First-principles data

CaScSn<sub>6</sub> (P4/mmm), hafnium-for-scandium substitution, site fraction 1/4 by HISS => electronic density of states near the Fermi level (within about 0.4 eV) 0.375 states/eV per atom
Sr2Rh5Zn5 (Pmmm), Na substituting for Sr (next to 12 Rh and 6 Zn), 1 in 4 by DFT (PBEsol) => electronic density of states near the Fermi level (within about 0.4 eV) 0.669 states/eV per atom
Ti<sub>3</sub>Ga<sub>2</sub>N (P4<sub>1</sub>32), phosphorus-for-nitrogen substitution, site fraction 1/4 by r2SCAN+SOC => electronic density of states near the Fermi level (within about 0.4 eV) 0.639 states/eV per atom
Al (I4/mmm) by r2SCAN meta-GGA (remark: doubtful) => electronic density of states near the Fermi level (within about 0.4 eV) 0.341 states/eV per atom